Computed values

Q: What does DFT-r2SCAN give for PtSb on GaN(000-1)?
A: The interface energy is 1.57 J/m².

Q: What does DFT-r2SCAN give for TaPt3 on Si(111)?
A: The interface energy is 0.14 J/m².

Q: What does DFT-r2SCAN give for the Li/Ga$_2$AsP(110) metal-semiconductor junction?
A: The interface energy is -2.47 J/m².

Task: estimate the DFT-r2SCAN result for the ZrPt$_3$/SiGe(001) metal-semiconductor junction.
Answer: interface energy 0.13 J/m²

Q: What does DFT-r2SCAN give for WC on InAlP2(001)?
A: The interface energy is 2.20 J/m².

Q: What does DFT-r2SCAN give for the WIr/β-Ga$_2$O$_3$(100) metal-semiconductor junction?
A: The interface energy is 2.08 J/m².

Q: What does DFT-r2SCAN give for the TiN/CdS(000-1) metal-semiconductor junction?
A: The interface energy is 0.79 J/m².

Task: estimate the DFT-r2SCAN result for the Ta$_2$B/GaN(0001) metal-semiconductor junction.
Answer: interface energy 0.93 J/m²

Task: estimate the DFT-r2SCAN result for the Pt$_2$Ga$_3$/Ge(110) metal-semiconductor junction.
Answer: interface energy 0.79 J/m²

Q: What does DFT-r2SCAN give for the TaPt$_3$/InGaAs$_2$(110) metal-semiconductor junction?
A: The interface energy is 0.86 J/m².

Q: What does DFT-r2SCAN give for Hf3Rh5 on CdS(10-10)?
A: The interface energy is 0.59 J/m².

Q: What does DFT-r2SCAN give for the NiGe/Ga$_2$AsSb(001) metal-semiconductor junction?
A: The interface energy is 0.98 J/m².